{"formula": "4H-SiC", "case": "cobalt dopant on a silicon site, 4H, Si(h) site, q = +1", "xc": "DFT (r2SCAN)", "Co displacement from the ideal lattice site [angstrom]": 0.02}